DFT results

rev-vdW-DF2 on r2SCAN+rVV10 geometries run on amorphous SiO2, reaction Si-O + H2O → Si-OH + H-O of one molecule with one Si-O bond, at one 1.63 Å bond picked as typical, with the attacked Si bonded to 4 O, and the leaving O to 2 Si at an angle of 142° to the bond (remark: the same calculation in r2SCAN+rVV10 missed its lab check on reaction energies; a learned potential made the glass) finished: energy of reaction from the separated gas molecule and glass, negative when energetically favored = 0.47 eV
B2GP-PLYP-D3(BJ)//ωB97X-D3(BJ) run on dissociative ionization of gaseous MoHCl₃ into MoHCl₂ + Cl⁺ + 2 e⁻ by electron impact (remark: not checked against measurements) finished: thermodynamic threshold (T = 0 K) = 16.84 eV
HSE06 on r2SCAN geometries run on low-density non-crystalline InGaZnO₄ (mass density 5.53 g/cm³), O atom (bonded to 1 In, 1 Ga and 2 Zn at 1.83 to 2.19 Å), sample 8, generated by quenching, no defect introduced (remark: such values missed their lab check; a learned potential made the glass) finished: ¹⁷O C_Q = -2.49 MHz
CCSD(T)//ωB97X-D3(BJ) run on gaseous RuI(CO), name: carbonyliodoruthenium (remark: not checked against measurements; a ground state's spin is unsure) finished: vertical ionisation energy (VIE) = 8.54 eV, adiabatic ionization energy = 8.11 eV, electron affinity E(optimized neutral) − E(optimized anion) = 2.66 eV
HSE06 at r2SCAN's lattice run on β-trisilicon tetranitride, (B_Si–C_Si) defect complex, charge 0, C1 symmetry, local vibrational mode: the highest of 5, mainly a stretch of N-C finished: vibrational frequency in the harmonic approximation = 1379 cm^-1
r²SCAN run on a-In-Ga-O (cation ratio In:Ga = 2:1), Ga atom (neighbours O at 1.84, 1.86, 1.88 and 2.19 Å; H at 2.05 Å; nearest metal Ga at 2.88 Å; 1.93 Å from the defect) at an O vacancy holding one H (charge 0; as H on metal; the missing O was bonded to 2 In and 2 Ga; nearest metals Ga at 1.9 Å, Ga at 2.1 Å, In at 2.2 Å, In at 2.6 Å and Ga at 3.4 Å) (remark: a learned potential made the glass; it may ionize in a larger cell; this form is never the stable one in HSE06) finished: integrated s spin density within the atom's PAW sphere = 0.019 electrons, p component of the local spin magnetization in the PAW sphere = 0.021 electrons, d-projected spin population within the atomic PAW sphere = 0.009 electrons
RPBE//rev-vdW-DF2 run on the reaction Ru(CO)4* → Ru(CO)3* + CO* on Al-terminated RuAl(100) (remark: this method puts whole depositions too far uphill) finished: reaction energy with each species adsorbed separately = -0.82 eV
HSE06 on r2SCAN geometries run on In-Ga-Zn oxide (amorphous, 3:1:1 metal atomic ratio), O atom (bonded to 1 In, 2 Ga and 1 Zn; 3.78 Å from the defect) at an O vacancy (charge 0; the missing O was bonded to 2 In and 1 Zn; nearest metals In at 1.7 Å, Zn at 1.8 Å, In at 1.9 Å, In at 3.3 Å and Zn at 3.3 Å) (remark: such values missed their lab check; a learned potential made the glass; it may ionize in a larger cell; includes a lasting rearrangement of the glass) finished: ¹⁷O C_Q = -2.69 MHz
PBEsol ΔSCF on r2SCAN+rVV10 geometries run on bare Ge(100), with buckled dimers (p(2×2)), N atom (in C3H8N; bonded to 2 C, and to Ge of the surface) of the adsorbed product of the step Hf(NEtMe)4 → Hf(NEtMe)3* + NEtMe*, coverage 0.78 per nm² (remark: its lab check passed, but had no case like this; the product may have lower forms) finished: N 1s binding energy (referenced to the vacuum level of the adsorbate-free surface, calibrated to one measured line) = 402.56 eV
r2SCAN on HSE06 geometries run on HfZrO4 (space group Pc), interstitial O, polar orthorhombic phase, Hf and Zr in alternate (001) planes, charge +1, spin 1/2, about C1 symmetry, nucleus: O with 2 Hf at 2.06 to 2.16 Å and 1 Zr at 2.14 Å, 2.54 Å from the atom with the most spin (remark: this charge is never the stable one) finished: ¹⁷O quadrupole coupling constant = 2.20 MHz, net spin within the atom's Voronoi cell = 0.045 electrons
PBE0-D3(BJ)//ωB97X-D3(BJ) run on the gas-phase dissociative electron attachment e⁻ + CF3OH → CF2OH⁻ + F, parent molecule: trifluoromethanol (remark: not checked against measurements) finished: thermodynamic threshold (T = 0 K) = 4.21 eV
rev-vdW-DF2 run on H₂ adspecies on the Al termination of Al₃Ti(110) finished: H–H bond length in the adsorbate = 0.75 angstrom
PBE0-D3(BJ)/SMD//B3LYP-D4 with 12 explicit outer waters run on acid ionization of [Ga(C₃H₄N₂)(H₂O)₅]³⁺ in water to H⁺ and the conjugate base [Ga(C₃H₄N₂)(OH)(H₂O)₄]²⁺, ligand, in any protonation state: pyrazole (remark: the same calculation in ωB97M-V/SMD missed its lab check; the method's mean absolute error on like measurements is 2.2 log units) finished: pKa (25 °C) = 1.2
HSE06 (relaxed in HSE06) run on a-In-Ga-Zn-O (In:Ga:Zn = 3:2:1) containing an O_i defect, peroxide configuration when the defect charge is 0, one O coordinated to In at 2.13 and 2.27 Å, the other to In at 2.23, 2.25 and 2.34 Å (remark: a learned potential made the glass; not checked against measurements, and a related check on crystals missed; one site in one model) finished: correlation energy U including structural relaxation = -0.65 eV
r2SCAN ΔSCF on r2SCAN+rVV10 geometries run on bare Ru(0001), surface Ru atom (bonded to 9 Ru, and to N of the adsorbate; level with the adsorbate-free surface's top heavy atom) beside intact adsorbed 1,2,4-triazole, coverage 0.99 per nm² (remark: its lab check passed, but had no case like this) finished: ruthenium 3d5/2 electron binding energy below the Fermi level after calibration against a single experimental peak = 279.82 eV, ruthenium 3d5/2 core-electron binding energy shift (ΔCEBE) from the same level in the substrate = -0.18 eV, Ru 3d5/2 initial-state shift vs. the substrate line = -0.17 eV, Ru 3d5/2 final-state shift vs. the substrate line = -0.01 eV
binary-encounter-Bethe (BEB) theory on Hartree-Fock orbitals with an ωB97M-V threshold run on gaseous WBr6, name: tungsten hexabromide (remark: not checked against measurements; Hartree-Fock's electronic state may differ from DFT's) finished: k_ion (Maxwellian electrons, kBT = 2 eV) = 8.1e-16 m³/s, k_ion (Maxwellian electrons, kBT = 3 eV) = 6.8e-15 m³/s, k_ion (Maxwellian electrons, kBT = 5 eV) = 4.3e-14 m³/s, k_ion (Maxwellian electrons, kBT = 10 eV) = 2.1e-13 m³/s
r²SCAN run on In-Ga-Zn oxide (amorphous, 3:1:2 metal atomic ratio), O atom (bonded to 1 Ga and 3 Zn; 3.46 Å from the defect) at an O vacancy (charge +2; the missing O was bonded to 1 In, 1 Ga and 2 Zn; nearest metals Zn at 2.6 Å, Zn at 2.9 Å, Ga at 3.1 Å, In at 3.1 Å and In at 3.4 Å) (remark: such values missed their lab check; a learned potential made the glass; includes a lasting rearrangement of the glass) finished: ¹⁷O C_Q = 3.46 MHz, ηQ = 0.33
RPBE run on rock-salt titanium(III) nitride (space group Fm-3m), Mo_Ti (remark: not checked against measurements) finished: isotropic elastic dipole (positive for lattice expansion) = 1.6 eV
ωB97M(2)//PBE0-D3(BJ) run on gas-phase reaction WF3Cl3 → WF3Cl2 + Cl finished: bond dissociation energy at 298 K (as an enthalpy) = 257.8 kJ/mol
r2SCAN+rVV10//rev-vdW-DF2 run on the reaction Rh(C2H4)* → Rh* + C2H4* on Al/Rh-terminated RhAl(110) (remark: the same calculation in rev-vdW-DF2 missed its lab check) finished: activation barrier relative to the adsorbed reactant = 0.64 eV
r2SCAN+rVV10 run on C₂H₄ adsorption on Si(100)-2×1 with a single H on each atom of every dimer, coverage 0.85 per nm², reacted: C2H5 (with H from the surface, on Si) (remark: not checked against measurements; other products may be lower) finished: energy of reactive adsorption from the gas phase, negative for exothermic adsorption = -1.66 eV
HSE06 run on HfO2/SiO2 on Si(110), Si atom (bonded to 4 Si at 2.35 to 2.38 Å; 2.6 Å into the Si from the Si/SiO2 interface at the channel's lower face) in a stack (remark: one small model of the interface) finished: IAO partial charge on Si in the ground state = -0.06 e
rev-vdW-DF2 run on SiMe2(OMe)2 adsorbed on bare Cu(111), molecular adsorption, coverage 1.14 nm⁻² (remark: the same calculation in r2SCAN+rVV10 missed its lab check) finished: E_ads (negative for stable adsorption) = -0.57 eV
r2SCAN with semicore states run on amorphous In-Zn oxide (In:Zn = 1:1), In atom (bonded to 6 O at 2.11 to 2.46 Å), defect-free, quenched sample 3 (remark: such values missed their lab check, which had only other elements; a learned potential made the glass) finished: QCC C_Q for In-115 = 241 MHz